1. alpha-AlF3 (01-12) slab with one surplus AlF3 formula unit on the surface, reaction Al* + F* + HBr(g) → AlBr* + HF(g) at the added Al atom (originally bonded to 5 F), surface unit cell of 1.92 nm²: r2SCAN+rVV10 (remark: not checked against measurements) reaction energy of the ligand's uptake 0.36 eV
2. bare (-111) surface of monoclinic ZrO2, reaction Zr(acac)3* + Hacac(g) → Zr(acac)4* + H* (on O) at a top Zr atom (originally bonded to 6 O), surface unit cell of 1.33 nm²: RPBE//r2SCAN+rVV10 (remark: not checked against measurements; a state may be metastable; crowded by its periodic images) reaction energy of the ligand's uptake 0.64 eV
3. HfF4(100) slab, reaction Hf* + F* + HBr(g) → HfBr* + HF(g) at a top Hf atom (originally bonded to 6 F), surface unit cell of 1.52 nm²: ωB97M-V//r2SCAN+rVV10 (remark: not checked against measurements) reaction energy of the ligand's uptake 0.23 eV
4. fluorinated α-Al2O3(0001) with 10.2 F/nm², reaction AlCl2* + F* + HCl(g) → AlCl3* + HF(g) at a top Al atom (originally bonded to 3 F and 3 O), rebuilt surface structure, A_cell = 1.37 nm²: HSE06-D3(BJ)//r2SCAN+rVV10 (remark: not checked against measurements; a state may be metastable; the starting site has a lower form; the surface has many rebuilt forms, and lower ones may exist) reaction energy of the ligand's uptake 0.43 eV
5. amorphous HfO2 film surface carrying 6.7 fluorine atoms per nm², reaction HfI* + F* + HI(g) → HfI2* + HF(g) at a top Hf atom (originally bonded to 5 F and 1 O), surface unit cell of 1.19 nm²: rev-vdW-DF2//r2SCAN+rVV10 (remark: not checked against measurements; a state may be metastable; one patch of a glass that a learned potential made; the surface is metastable, as it has a lower form) reaction energy of the ligand's uptake 0.46 eV
6. beta-ZrF4 (100), reaction ZrH2* + F* + H2(g) → ZrH3* + HF(g) at a top Zr atom (originally bonded to 6 F), surface unit cell of 1.54 nm²: RPBE//r2SCAN+rVV10 (remark: not checked against measurements) reaction energy of the ligand's uptake 2.19 eV
7. YF3(010), reaction Y(NMe2)* + F* + Ga(NMe2)3(g) → Y(NMe2)2* + GaF(NMe2)2(g) at a top Y atom (originally bonded to 8 F), 1.66 nm² cell: RPBE//r2SCAN+rVV10 (remark: not checked against measurements; a state may be metastable) reaction energy of the ligand's uptake 1.35 eV
8. fluorine-terminated bixbyite-type Y2O3(111) with a F surface density of 3.1 nm⁻², reaction YCl2* + F* + HCl(g) → YCl3* + HF(g) at a top Y atom (originally bonded to 3 O and 3 F), surface unit cell of 1.94 nm²: r2SCAN+rVV10 (remark: not checked against measurements; a state may be metastable) reaction energy of the ligand's uptake 0.11 eV
9. MgF2(110) slab, reaction MgBr* + F* + SiBr4(g) → MgBr2* + SiFBr3(g) at a top Mg atom (originally bonded to 5 F), surface unit cell of 1.58 nm²: HSE06-D3(BJ)//r2SCAN+rVV10 (remark: not checked against measurements; a state may be metastable) reaction energy of the ligand's uptake -0.26 eV
10. fluorinated β-Ga2O3(010) with 11.6×10¹⁴ F/cm², reaction GaBr* + F* + SiBr4(g) → GaBr2* + SiFBr3(g) at a top Ga atom (originally bonded to 3 F and 2 O), surface unit cell of 1.37 nm²: rev-vdW-DF2//r2SCAN+rVV10 (remark: not checked against measurements; a state may be metastable; the surface is metastable, as it has a lower form) reaction energy of the ligand's uptake -0.53 eV
11. bare bixbyite In2O3(111) surface, reaction In(dmae)* + Hdmae(g) → In(dmae)2* + H* (on O) (dmae = 2-dimethylaminoethoxide) at a top In atom (originally bonded to 5 O), surface unit cell of 1.78 nm²: r2SCAN+rVV10 (remark: not checked against measurements; a state may be metastable) reaction energy of the ligand's uptake -0.95 eV
12. fluorinated w-ZnO(10-10) (11.9 F/nm²), reaction Zn* + F* + CH3COOH(g) → Zn(CH3COO)* + HF(g) at a top Zn atom (originally bonded to 4 F and 1 O), surface unit cell of 1.34 nm²: HSE06-D3(BJ)//r2SCAN+rVV10 (remark: not checked against measurements; the surface is metastable, as it has a lower form) reaction energy of the ligand's uptake -0.38 eV
13. LaF3(0001) slab, reaction La(CH3COO)2* + F* + CH3COOH(g) → La(CH3COO)3* + HF(g) at a top La atom (originally bonded to 9 F), surface unit cell of 1.33 nm²: RPBE//r2SCAN+rVV10 (remark: not checked against measurements) reaction energy of the ligand's uptake 0.21 eV
14. β-ZrF4(100) with one added ZrF4 unit, reaction Zr* + F* + C2H6(g) → Zr(C2H5)* + HF(g) at the added Zr atom (originally bonded to 6 F), 1.54 nm² cell: RPBE//r2SCAN+rVV10 (remark: not checked against measurements) reaction energy of the ligand's uptake 2.32 eV
15. GaF3(01-12) with one added GaF3 unit, reaction Ga(acac)* + F* + Hacac(g) → Ga(acac)2* + HF(g) at the added Ga atom (originally bonded to 6 F), 2.01 nm² cell: ωB97M-V//r2SCAN+rVV10 (remark: not checked against measurements; a state may be metastable) reaction energy of the ligand's uptake -0.88 eV
16. ScF3(100) at its sixfold site, reaction ScCl* + F* + HCl(g) → ScCl2* + HF(g) at a top Sc atom (originally bonded to 6 F), 1.62 nm² cell: r2SCAN+rVV10 (remark: not checked against measurements) reaction energy of the ligand's uptake 0.04 eV
17. fluorinated (110) surface of rutile SnO2 bearing 9.3 F atoms per nm², reaction Sn* + F* + Al(CH3)3(g) → Sn(CH3)* + AlF(CH3)2(g) at a top Sn atom (originally bonded to 5 O and 1 F), surface unit cell of 1.29 nm²: rev-vdW-DF2//r2SCAN+rVV10 (remark: not checked against measurements; a state may be metastable; sensitive to the slab's thickness) reaction energy of the ligand's uptake -1.72 eV